DFT results

| compound | symmetry | system | theory | remark | substitution energy E_sub [eV] |
|---|---|---|---|---|---|
| BaHgSnS4 | Ama2 | Cs substituting for Ba, 1 in 4 | r²SCAN | - | 3.95 |
| Cs3YF6 | P-1 | Se substituting for F (site 1 of 3), 1 in 18 | PBEsol | - | 5.26 |
| YScZn6 | P4/mmm | Hg substituting for Zn (next to 8 Zn), 1 in 24 | r²SCAN | - | 0.30 |
| VWCr2 | P4/mmm | Zr substituting for W, 1 in 8 | r2SCAN+SOC | - | 1.34 |
| In4Ga3P6As | R3m | B substituting for Ga (site 1 of 3), 1 in 9 | PBEsol | doubtful: it relaxed to a cell whose proportions differ from the given one's by over 8% | 1.89 |
| W | Im-3m | Pd substituting for W, 1 in 32 | SOGGA11 | doubtful: it includes the strain energy of another functional's geometry | 1.17 |
| Al3As2Sb | Pmn2_1, orthorhombic | Si_{Al} defect (next to 4 As), substitution level 1/12 | PET-MAD-S 1.6 (machine-learned potential) | - | 1.49 |
| NiPdK2H6 | P-3m1, trigonal | Fe_{Ni} defect, substitution level 1/6 | PBEsol | - | 0.97 |
| Ge9Si5 | Imm2, orthorhombic | B_{Ge} defect (site 1 of 9), substitution level 1/18 | HSE06 | doubtful: it includes the strain energy of another functional's geometry | 1.19 |
| CuAu-ordered InCuS2 | P-4m2, tetragonal | Sb_{In} defect, substitution level 1/8 | r²SCAN | - | 2.26 |
| MgGa2SnN4 | I-42m | In substituting for Sn, 1 in 4 | PET-OMat-S (machine-learned potential) | - | 1.22 |
| In4PAsSb2 | Amm2, orthorhombic | Te_{As} defect, substitution level 1/4 | r²SCAN | doubtful | 0.27 |
| NbCu3SeTe3 | R3m, rhombohedral | Sb_{Se} defect, substitution level 1/4 | MACE-MPA-0 (machine-learned potential) | - | 1.75 |
| Pt3ZrMg2 | P-3m1, trigonal | Cd_{Mg} defect (site 3 of 3), substitution level 1/12 | SevenNet-l3i5 (machine-learned potential) | - | 0.59 |
| Al9Y2Ca | R-3m, rhombohedral | Lu_{Y} defect, substitution level 1/8 | HSE06 | - | 0.22 |
| MnK4Cl6 | Im-3m, cubic | I_{Cl} defect, substitution level 1/18 | TM | doubtful: it includes the strain energy of another functional's geometry | 0.79 |
| GaMg8 | I4/mmm, tetragonal | Si_{Ga} defect, substitution level 1/8 | r²SCAN | - | 0.47 |
| OsSc6Te2 | P-62m, hexagonal | I_{Te} defect, substitution level 1/6 | HSE06 | doubtful: it includes the strain energy of another functional's geometry | 1.60 |
| Ti2NbSi2C5 | P3m1, trigonal | Ge_{Si} defect (site 1 of 2), substitution level 1/8 | PBEsol | - | 1.18 |
| SnCuYS3 | Ama2, orthorhombic | Mg_{Cu} defect, substitution level 1/6 | PBEsol | - | -0.25 |
| In2CdO4 | I4_1/amd, tetragonal | Ti_{Cd} defect, substitution level 1/4 | r²SCAN | - | -2.42 |
| GaRbCs2F6 | Fm-3m, cubic | Se_{F} defect, substitution level 1/18 | r2SCAN+D4 | - | 5.97 |
| V5CAs3 | P6_3/mcm, hexagonal | Mo_{V} defect (8-fold site), substitution level 1/20 | PBEsol | - | 0.94 |
| CsReF8 | P4/nmm | K substituting for Cs, 1 in 4 | r²SCAN | - | 0.36 |